| compound | method | remark | transition-state energy referenced to the vapor-phase reactant [eV] |
|---|---|---|---|
| reaction SiH3I* → SiH2I* + H* on Ru/Si-terminated CsCl-type RuSi(110) | r2SCAN+rVV10//rev-vdW-DF2 | the same calculation in rev-vdW-DF2 missed its lab check; it probably has a faster way to split | -1.59 |